Calculated properties

According to DFT (r2SCAN), Pb3MnZr5 (space group P63/mcm) has a calculated density of 9.49 g cm⁻³, a decomposition energy ΔE_d (compound minus competing phases) of 50 meV per atom, an atomization energy per atom of 4.75 eV/atom and a density of states at the Fermi level of 0.68 per eV per atom.

At the DFT (r2SCAN) level, Ga3Hf2Sc3 (space group P63/mcm) (non-spin-polarized) shows a volume per atom of 20.5 Å³/atom.